First-principles data

aluminium nitride (AlN), Li_Al, charge +1, spin 3/2, about C3v symmetry, nucleus: N with 4 Al at 1.88 to 1.90 Å, 2.93 Å from the atom with the most spin, mean of 6 alike / r²SCAN on HSE06 geometries / ¹⁴N nuclear quadrupole coupling constant: 0.23 MHz / Voronoi atomic spin population ρ: 0.049 electrons
adsorbate-free cubic-phase TaN(100) with structural distortion, F atom (bonded to C, and to Ta of the surface) of intact adsorbed CHF3, coverage = 0.65/nm2 / r²SCAN ΔSCF on r²SCAN+rVV10 geometries (remark: its lab check passed, but had no case like this; the thin slab distorts; the surface is metastable, as it has a lower form; the slab is probably too thin, so it may be 0.4 eV off) / F 1s core-level binding energy relative to E_F (calibrated against one experimental peak): 689.28 eV
CCHC on O/Ir(111) at an O precoverage of 5.8 atoms/nm², 1.03 nm² of surface per periodic cell / r²SCAN+rVV10//rev-vdW-DF2 (remark: the same calculation in rev-vdW-DF2 missed its lab check on clean surfaces) / reaction energy of formation from gaseous CH4 and gaseous H2: 4.73 eV / adsorption energy relative to that on the clean surface (positive = destabilized): 0.66 eV
O vacancy near the interface of amorphous HfO2 on single-layer WSe2, 4.6 Å from interface 1 in a-HfO2, coordinated by 4 Hf / HSE06+D3(BJ) (remark: one site in one model) / total spin magnetisation in charge state +1: 1 Bohr magnetons / R_min(Hf-Hf) across the vacancy (charge +1): 3.25 Å / largest atomic Hirshfeld spin population, on Hf, charge state +1: 0.24 Bohr magnetons
amorphous multicomponent oxide with In, Ga and Zn cations in a mole ratio of 1:2:1, O atom (bonded to 1 In and 2 Ga; 3.20 Å from the defect) at an O vacancy (charge +2; the missing O was bonded to 1 In, 1 Ga and 1 Zn; nearest metals Zn at 2.5 Å, In at 2.8 Å, Ga at 2.9 Å, Ga at 3.2 Å and Zn at 3.3 Å) / r2SCAN (remark: such values missed their lab check; a learned potential made the glass) / ¹⁷O NMR quadrupolar coupling parameter C_Q: 6.32 MHz / asymmetry η_Q of the quadrupole coupling tensor: 0.26
LiNbO3-type lithium metatantalate, Au_i / HSE06 (remark: a further charge may be stable; a lower state may be missing; the guest may have taken a host atom's site; this method missed its lab check) / maximum stable charge state: 5 e / lower limit of the stable charge states: 0.00 e
aqueous Si-O scission with HF as the etching species (Si(OH)2F-OSi(OH)3 cluster for SiO2), 6 additional explicit H₂O, etchant at 1 mol L⁻¹, associative reaction path / ωB97M-V/C-PCM//B3LYP-D4 (remark: this method missed its lab check) / ΔG‡(25 °C, largest rise from reactants or any earlier minimum): 40.9 kJ mol⁻¹ / log10(k_Eyring/s⁻¹) per bond at 25 °C with 1 mol/L etchant: 5.6
GaN(10-10), starting from the clean surface, with 6.1 N per nm² each exchanged for 3 F, reaction N(surface) + 3/2 F2(g) → 3 F(surface) + 1/2 N2(g), simulation cell with a 0.99 nm² cross-section parallel to the surface / rev-vdW-DF2//r²SCAN+rVV10 (remark: not checked against measurements; a rebuilt layer, which a real surface needn't reach) / cumulative average reaction energy up to this coverage, starting from zero: -10.11 eV
amorphous indium gallium oxide with an atomic In:Ga ratio of 1:5, O atom (bonded to 3 Ga; 3.62 Å from the defect) at interstitial H (charge -1; as a hydroxyl; nearest metals Ga at 2.4 Å, Ga at 2.7 Å, In at 2.7 Å, Ga at 2.8 Å and In at 3.2 Å) / HSE06 on r²SCAN geometries (remark: such values missed their lab check; a learned potential made the glass; it may ionize in a larger cell; metals trap two of the electrons, and in HSE06 such forms are almost never as stable as charge +1) / ¹⁷O NMR quadrupolar coupling parameter C_Q: 5.48 MHz
amorphous HfO2 with 6.7 F per nm², Cl atom (in ClF; bonded to F) of reacted ClF3 (split into ClF2 (on Hf) and F (on Hf)), coverage 0.84 per nm² / r²SCAN ΔSCF on r²SCAN+rVV10 geometries (remark: not checked against measurements; one small patch, and a learned potential made the glass; the surface is metastable, as it has a lower form; other products may be lower) / initial-state term of ΔE_B(Cl 2p3/2) relative to Cl attached to 3 F in ClF3 gas: -4.59 eV
RuAl (CsCl structure) Σ3 (111)[1-10] STGB containing Ni substituted for Al, areal solute density 3.24 atoms/nm² / PBEsol / magnetic moment at the Ni solute site: 0.00 Bohr magnetons
Cl transfer from adsorbed SiHCl3 to the surface, leaving adsorbed SiHCl2, on Si-terminated C54-TiSi2(111) already bearing 3.7 N(CH3)2 per square nanometer, 1.36 nm² of surface per periodic cell / optB88-vdW//rev-vdW-DF2 (remark: the same calculation in rev-vdW-DF2 missed its lab check on clean surfaces' barriers; the barrier may be too high, as the path starts above the reactants' lowest state; the surface itself rearranges; only an estimate, as no saddle converged; it binds differently on the clean surface) / ΔE_a,app (covered − clean), with gas-phase reference states: 0.39 eV
4H-carborundum, pair made of a Cl substitutional on C and a vanadium substitutional on Si, 4H polytype, charge +1, spin 3/2, on the quasi-cubic site of C and the quasi-cubic site of Si, about Cs symmetry, nucleus: V with 4 C at 1.98 to 2.43 Å and 1 Cl at 2.35 Å, part of the defect and with the most spin / PBEsol on HSE06 geometries / Voronoi atomic spin population ρ: 1.600 electrons
titanium silicocarbide (Ti3SiC2) in P63/mmc, no. 194, vacancy-mediated Re diffusion, substituting for Si, as a complex with a vacant Si site / RPBE on r²SCAN geometries (remark: not checked against measurements; activation energies built on it missed their lab check) / migration energy in the (001) plane: 0.95 eV / highest saddle-point energy for solute jumps, relative to the most stable solute–vacancy pair: 0.95 eV
Si(100)-(2×1):H,OH with one of each on every dimer and all OH along the same edge of the row, Br atom (bonded to Si of the surface; one of 2 alike) of reacted Br2 (split into 2 × Br (on Si)), coverage = 0.85/nm2 / r²SCAN on r²SCAN+rVV10 geometries (remark: the surface is metastable, as it has a lower form; other products may be lower) / ground-state q_Bader(Br): -0.69 e / final-state partial charge on Br from Bader analysis, including the charge of the core hole: 0.01 e / Bader electrons gained by the adsorbate upon core-hole creation (overestimates the charge transfer): 0.28
gas-phase dissociative ionization e⁻ + Sn(OH)(iPr-amd) → Sn(iPr-amd)⁺ + OH + 2 e⁻, iPr-amd: N,N'-diisopropylacetamidinato / ωB97M-V//ωB97X-D3(BJ) (remark: not checked against measurements) / thermochemical threshold at 0 K: 9.42 eV
P diffusing outward at the Si-terminated (112) surface of MoSi2 (tetragonal), phosphorus at 1.2 atoms per nm², moving from its lowest energy minimum at depths of 2.15 to 4.3 Å to its lowest at depths up to 2.15 Å / r²SCAN+rVV10 on rescaled rev-vdW-DF2 geometries (remark: not checked against measurements; metastable, as a structure with a displaced host atom lies over 1 eV lower; the saddle leads to a state with a displaced host atom; not the effective barrier, as the route passes a lower minimum that would trap the atom) / energy of the saddle point relative to the starting site, without zero-point energy: 0.17 eV
W(NtBu)2(NMe2)2 adsorbed on bare Pt(111), undissociated, 0.60 molecules/nm² / r²SCAN+rVV10 / sum of the net atomic Bader charges over the adsorbate: 0.52 e / adsorbate-induced work function change: -1.81 eV
zinc-blende ZnS(110) with 1 ML of H2S (one per surface Zn), one-third dissociated into SH and H, band of the S-H stretch of SH bonded to Hf and Zn (2 modes per cell) at the reacting site after the step S-H* + HfCl4 → S-HfCl3* + HCl, cell covering 1.2 square nanometres / r²SCAN+rVV10 (remark: the product may have lower forms) / mean bond length ⟨r⟩ of the stretching bonds: 1.342 Å / Cartesian interatomic force constant along the bond: 25.2 eV/Å²
indium(III) phosphide (InP) in F-43m, no. 216, ordered Cd-for-In substitution (1 per 8 In sites), neutral In7CdP8 supercell, space group F-43m, (111)[11-2] shear, all other stress components relaxed / RPBE / true shear stress at a shear strain of 42%: 4.10 GPa / true shear stress at a shear strain of 45.5%: 4.02 GPa
Ga2O3 in the amorphous state, Ga atom (neighbours O at 1.88, 1.93 and 1.94 Å; H at 1.54 Å; nearest metal Ga at 2.76 Å; 1.54 Å from the defect) at an O vacancy holding one H (charge 0; as H on metal; the missing O was bonded to 3 Ga; nearest metals Ga at 1.6 Å, Ga at 1.8 Å, Ga at 2.3 Å, Ga at 3.3 Å and Ga at 3.7 Å) / HSE06 on r²SCAN geometries (remark: not checked against measurements; a learned potential made the glass; this method's Ga and In couplings were 30 to 70% too small in two measured radicals; the isotropic part lacks core polarization; this form is never the stable one in HSE06) / ⁶⁹Ga Fermi-contact hyperfine constant: -95.0 MHz / smallest-magnitude principal component of the ⁶⁹Ga HFC tensor: -57.0 MHz / ⁶⁹Ga hyperfine coupling A_yy (intermediate-magnitude principal value): -112 MHz / ⁶⁹Ga HFC tensor principal value of greatest magnitude: -115 MHz
reaction (EtCp)* → CH3CH2CCHCHCHCH* on Co/Si-terminated CoSi2(110) / rev-vdW-DF2 (remark: not checked against measurements) / energy of reaction with all species adsorbed separately: 0.03 eV
hydroxylated wurtzite ZnO (0001) bearing 5.6 bridging OH/nm², reaction O-H* + SiCl4 → O-SiCl3* + HCl (first ligand exchange), calculated in a cell of 1.08 square nanometers / HSE06-D3(BJ)//r²SCAN+rVV10 (remark: r2SCAN+rVV10 missed its lab check on barriers; other bonds change too; the polar slab has an unscreened field; the products lie above the transition state; the saddle covers only part of the step) / overall barrier E_b (biggest climb from any state to a downstream state, up to and including desorption): 1.42 eV
gas-phase ligand exchange Ni(CH2CHCH2)Cp + SiH2I2 → NiCpI + SiH2ICH2CHCH2 / transition-state theory with Eckart tunneling on ωB97M-V//ωB97X-D3(BJ) (remark: not checked against measurements; needs a change of spin, so may be far slower; another path, which needs no crossing of spins, may set the rate) / log10 k_HPL (triplet pathway, T = 100 °C, k in cm³/molecule/s): -25.9 / log10 k_HPL (triplet pathway, T = 200 °C, k in cm³/molecule/s): -23.5 / log10 k_HPL (triplet pathway, T = 300 °C, k in cm³/molecule/s): -21.9 / log10 k_HPL (triplet pathway, T = 400 °C, k in cm³/molecule/s): -20.8
baddeleyite (zirconium oxide), Ga_Zr–La_Zr complex, charge -1, spin 1/2, about C1 symmetry, nucleus: Zr with 7 O at 2.03 to 2.37 Å, 2.14 Å from the atom with the most spin / r²SCAN on HSE06 geometries (remark: this charge is never the stable one) / e²qQ/h (⁹¹Zr): -39.8 MHz / Voronoi atomic spin population ρ: -0.017 electrons
initially bare tetragonal SrTiO3(001), TiO2-ended, after adsorbing 9.9 HCl per nm², 1.21 nm² cell / r²SCAN+rVV10 (remark: a rebuilt layer, which a real surface needn't reach; from a provisional projection) / mean chlorine–strontium ICOHP for newly added chlorine bonded to 1 hydrogen and 1 strontium: -0.88 eV / mean ICOBI(Cl–Sr) bond order, added Cl bonded to 1 H and 1 Sr: 0.12 / mean ICOHP(Cl–H) for added Cl with 1 H and 1 Sr neighbours: -6.79 eV / mean Cl–H BO from ICOBI for added Cl bound to 1 H and 1 Sr: 0.78
amorphous indium zinc oxide with an atomic In:Zn ratio of 1:2, Zn atom (neighbours O at 1.99, 2.08, 2.11 and 2.20 Å; H at 1.62 Å; nearest metal Zn at 3.05 Å; 1.62 Å from the defect) at an O vacancy holding two H (charge 0; as two H on metals; the missing O was bonded to 1 In and 3 Zn; nearest metals Zn at 1.8 Å, In at 1.8 Å, Zn at 2.2 Å, Zn at 2.7 Å and In at 3.2 Å) / LAK ΔSCF on r²SCAN geometries (remark: not checked against measurements; a learned potential made the glass) / Zn 2p chemical shift in binding energy, referenced to the average of all Zn sites in the defect-free film: 0.00 eV
amorphous multicomponent oxide with In, Ga and Zn cations in a mole ratio of 1:3:6, O atom (bonded to 3 Zn; 3.63 Å from the defect) at an O vacancy (charge +2; the missing O was bonded to 2 Ga and 1 Zn; nearest metals Ga at 1.6 Å, Ga at 2.0 Å, Zn at 2.4 Å, Ga at 3.3 Å and Zn at 3.3 Å) / r2SCAN (remark: such values missed their lab check; a learned potential made the glass; includes a lasting rearrangement of the glass) / ¹⁷O NMR quadrupolar coupling parameter C_Q: 3.69 MHz / asymmetry η_Q of the quadrupole coupling tensor: 0.49
gaseous ScCl2(OSiMe3), name: dichloro(trimethylsiloxo)scandium / G0W0@ωB97X-D3(BJ)//ωB97X-D3(BJ) (remark: not checked against measurements) / ionization energy of occupied level 7, counted from the highest, degenerate levels grouped: 13.4 eV / ionization energy of occupied level 8, counted from the highest, degenerate levels grouped: 13.8 eV / ionization energy of occupied level 9, counted from the highest, degenerate levels grouped: 14.2 eV / ionization energy of occupied level 10, counted from the highest, degenerate levels grouped: 14.8 eV / ionization energy of occupied level 11, counted from the highest, degenerate levels grouped: 16.6 eV / ionization energy of occupied level 12, counted from the highest, degenerate levels grouped: 22.4 eV
Ge(001)-(2×1):H surface, apart from the reacting sites, reaction I* + H* → HI(g) (recombinative desorption) at facing atoms of two dimer rows (Ge-I and Ge-H), cell cross-section 2.56 nm² parallel to the surface / r²SCAN+rVV10 (remark: not checked against measurements) / energy of reaction to the separated products: 2.71 eV
monolayer TaOBr2 in the NbOI2 structure, geometry optimization started from a polar phase / r²SCAN+rVV10 (remark: it has no polar well) / cell length along the metal-oxygen chain axis: 3.839 Å / lattice constant along the halogen-bridged axis: 6.933 Å / metal dimerization, long minus short metal-metal distance across the halogen bridges: 1.026 Å
amorphous multicomponent oxide with In, Ga and Zn cations in a mole ratio of 4:1:1, O atom (bonded to 3 In and 1 Zn; 2.96 Å from the defect) at an O vacancy (charge 0; the missing O was bonded to 3 In and 2 Zn; nearest metals In at 1.5 Å, In at 2.3 Å, In at 2.4 Å, Zn at 2.4 Å and Zn at 2.5 Å) / HSE06 on r²SCAN geometries (remark: such values missed their lab check; a learned potential made the glass) / ¹⁷O NMR quadrupolar coupling parameter C_Q: -2.12 MHz